r2SCAN+rVV10 run on hydroxylated (0001) surface of α-Al2O3 at a bridging OH coverage of 15.3 nm⁻², band of the bend of OH bonded to two Al (mixed with the bend of OH bonded to two Al and Mo; the highest in wavenumber of 7 such; one mode per cell) at the reacting site before the step O-H* + (O)2MoF4* → (O)3MoF3* + HF (earlier: MoF6 binds at O-H and loses F as HF, then the grafted group loses F as HF to another O-H), 1.4 nm² cell (remark: not checked against measurements) finished: integrated IR absorption intensity per cell, polarised along the surface normal = 1.0 km/mol
LAK on r2SCAN geometries run on amorphous oxide of In and Ga in the atomic ratio 2:1, Ga atom (bonded to 4 O; 2.85 Å from the defect) at interstitial H (charge +1; as a hydroxyl; nearest metals Ga at 2.4 Å, In at 2.6 Å, Ga at 2.8 Å, Ga at 2.9 Å and In at 3.0 Å) (remark: such values missed their lab check; a learned potential made the glass) finished: ⁷¹Ga quadrupolar coupling constant C_Q = -17.3 MHz
PBEsol ΔSCF on r2SCAN+rVV10 geometries run on Si(100)-(2×1):F with F–Si–Si–F dimers, C atom (bonded to 3 H and N; one of 8 alike) of intact adsorbed Ti(NMe2)4, coverage 0.85 per nm² (remark: its lab check passed, but had no case like this; partly dissociated, with a bond stretched by over 18%; at best metastable, as a reacted form is lower) finished: C 1s core ionization energy (relative to the vacuum level of the surface with no adsorbate, calibrated using one experimental peak) = 291.73 eV
DFT (r2SCAN) run on TiSi in Pnma, In migration by the vacancy mechanism, on Si's site, paired with a vacancy of Si, axes b < c < a (remark: this method missed its lab check) finished: activation energy of diffusion at a fixed vacancy concentration = 3.06 eV
LAK on r2SCAN geometries run on amorphous oxide of In and Zn in the atomic ratio 2:1, O atom (bonded to 4 In; 3.55 Å from the defect) at interstitial H (charge -1; as H on metal; nearest metals In at 1.9 Å, In at 2.0 Å, Zn at 2.9 Å, In at 3.1 Å and In at 3.1 Å) (remark: such values missed their lab check; a learned potential made the glass; usually not the lowest form at this charge; the sign means little, as η is near 1) finished: C_Q (e²qQ/h) of ¹⁷O = -0.58 MHz
rev-vdW-DF2 run on bare Ni(111) substrate, ordered monolayer of the alcohol C4H10O (R-OH → RO* + ½ H2, R = butyl) (remark: not checked against measurements; a small difference, which magnifies errors) finished: differential reaction energy per molecule from 3.85 to 4.81 molecules/nm² (negative = favorable) = -0.9 eV, differential reaction energy per molecule from 4.81 to 5.50 molecules/nm² (negative = favorable) = 0.2 eV
rev-vdW-DF2 run on the reaction Ti(CH3CH(CH3)O)4* + H* → Ti(CH3CH(CH3)O)3* + CH3CH(CH3)OH* on Si/Ti-terminated C54-TiSi2(131) (axes a < b < c) (remark: the saddle is only one stage's, and another may be higher; DFT didn't follow the whole path) finished: Ti-O separation at the saddle point for the dissociating bond = 2.37 Å, transition-state O–H distance for the bond being formed = 1.29 Å, abs(ν_imag) at the TS, rigid slab = 1296 cm-1, transition-state net Bader charge of the adsorbate = -0.28 e, ZPE difference between transition state and initial state = -0.05 eV
hybrid DFT (HSE06) run on near-interface As_Si in the Si4O5N2/Si(001) system, 1.6 Å into the amorphous Si4O5N2 from interface 2, at a site bonded to 1 N + 3 O (remark: one site in one model; includes a wider rearrangement of the stack; this method missed its lab check) finished: thermodynamic transition level ε(0/-1) relative to the Si valence band maximum = 1.11 eV, depth of the (0/-1) transition level below the Si conduction band edge = 0.02 eV, 0/-1 trap level above the valence band edge of amorphous Si4O5N2 = 3.37 eV, E_c − E(0/-1), amorphous Si4O5N2 = 2.63 eV